Computed values

Calculations on the (11-20) face of titanium palladium germanide (TiPdGe) in P-6m2 (6.4-Å-thick slab) with PBEsol yield a surface energy of 1.88 J m⁻². With LDA, we obtain for the (110) face of intermetallic Rh5Cu in P4/mmm (7.6-Å-thick slab) (remark: doubtful: it includes the strain energy of another functional's geometry) a surface energy of 2.90 J m⁻². Calculations on the (110) surface of MgRhNiIn in F-43m (6.6 Å film) with r2SCAN+rVV10 yield a surface energy of 1.62 J m⁻². Calculations on the (110) surface of OsAl in Pm-3m (12.7 Å film) with HSEsol (remark: doubtful: it includes the strain energy of another functional's geometry) yield a surface energy of 2.91 J m⁻².